First-principles data

Task: estimate the r2SCAN with HSE06 band edges result for Cl_S in LiAg₂PS₄ (space group I-42m, no. 121).
Answer: unpaired electron count at charge +1 0.00, unpaired electron count at charge 0 1 and unpaired electron count at charge -1 0.00

Q: What does DFT-r2SCAN give for the (11-20) surface of Li4TaNb3O12 (space group R3) (ending in half a plane of O over half a plane of O and 2 O)?
A: The mean surface energy γ is 1.26 J/m², the height of occupied surface states above the valence-band maximum (VBM) is 0.30 eV and the average tensile surface stress (τ11 + τ22)/2 is 1.8 N/m.

Task: estimate the r2SCAN with HSE06 band edges result for Mgᵢ in MgMoO₄·H₂O (space group P-1, no. 2) (remark: further charges may be stable).
Answer: (2+/+) double donor level above the valence band 4.04 eV, (2+/+) double donor level below the conduction band 1.65 eV, (+/0) donor level above the valence band 4.75 eV and (+/0) donor level below the conduction band 0.94 eV

Q: What does DFT-HSE06 give for the (2 0 -1) surface plane of Ag₂PbO₂ (silver plumbite) (space group C2/c, no. 15) (terminated by half a plane of PbO₂ over 2 Ag, from the bulk band edges)?
A: The ionisation energy is 5.9 eV.